wurtzite gallium nitride, ruthenium replacing gallium (RuGa), charge +2, spin 1/2, about Cs symmetry, nucleus: Ga with 4 N at 1.93 to 2.03 Å, 3.26 Å from the atom with the most spin by r²SCAN on HSE06 geometries → quadrupole coupling eQVzz/h of ⁶⁹Ga 28.1 MHz, net spin on the atom (in its Voronoi cell) 0.009 electrons